Computed values

MgCu2TiTe4 [I-4] by PET-MAD-S 1.6 (machine-learned potential) (remark: without LO-TO splitting) -> highest zone-center phonon frequency 267 cm-1
tetragonal titanium orthosilicate (TiSiO4) [I-4], same cell size and shape as SnSiO4 by PBE (remark: without LO-TO splitting) -> highest zone-center phonon frequency 1019 cm-1
InGa3O6 [R3], +2.4% uniaxial strain along [0001] by PET-OMAD-S (machine-learned potential) (remark: without LO-TO splitting) -> highest zone-center phonon frequency 633 cm-1
tetragonal BaCaNb2O6 [P4/mmm] by SevenNet-l3i5 (machine-learned potential) (remark: without LO-TO splitting) -> highest zone-center phonon frequency 623 cm-1
TaWRh3Cu [R3m] by MACE-MPA-0 (machine-learned potential) (remark: without LO-TO splitting) -> highest zone-center phonon frequency 338 cm-1
AuCu3-type YSn3 [Pm-3m], -3.6% uniaxial strain along [111], other dimensions held by r2SCAN (remark: without LO-TO splitting) -> highest zone-center phonon frequency 168 cm-1
indium oxychloride (InOCl), free-standing 2D crystal, biaxial strain ε∥ = +2.4% by optB88-vdW (remark: without LO-TO splitting) -> highest zone-center phonon frequency 556 cm-1
orthorhombic Ag2CuSn [Pmm2] by PET-OMat-S (machine-learned potential) (remark: without LO-TO splitting) -> highest zone-center phonon frequency 163 cm-1